At the r2SCAN level, ScAlGe (Cmcm) shows an energy width of the hyperbolic regime of 0.00 eV, a metric chroma (C*) of 2, a CIE 1976 lightness (L*) of 78, a color coordinate a* of 0.00, a b* color value (+ yellow, − blue) of 2 and a minimum plasma frequency over polarization directions of 3.44 eV.

According to Meep, on r2SCAN with the gap of HSE06, LaTiSbO6 (P312) has a flat-lens zone efficiency η under 532 nm illumination of 27.2 %.